Simulation summary

| crystal | space group | case | theory | remark | result |
|---|---|---|---|---|---|
| Ge3Sb2O9 | P63/m, #176 | holes | HSE06 with spin–orbit coupling | - | 300 K Seebeck coefficient when doped to 1e+21 carriers per cubic centimeter 49 uV/K |
| CaLa2O4 | Pnma | electrons | r2SCAN with spin–orbit coupling | - | 300 K Seebeck coefficient when doped to 1e+21 carriers per cubic centimeter -38 uV/K |
| magnesium sulfide | R3m, #160 | electrons | HSE06 with spin–orbit coupling | - | 300 K Seebeck coefficient when doped to 1e+18 carriers per cubic centimeter -325 uV/K; 300 K Seebeck coefficient when doped to 1e+19 carriers per cubic centimeter -144 uV/K |
| zinc silicate phase II | - | holes | HSE06 with spin–orbit coupling | The holes are so heavy that they may hop rather than move in bands, which the calculation assumes | 300 K Seebeck coefficient when doped to 1e+18 carriers per cubic centimeter 813 uV/K; 300 K Seebeck coefficient when doped to 1e+19 carriers per cubic centimeter 614 uV/K; 300 K Seebeck coefficient when doped to 1e+20 carriers per cubic centimeter 416 uV/K; 300 K Seebeck coefficient when doped to 1e+21 carriers per cubic centimeter 220 uV/K |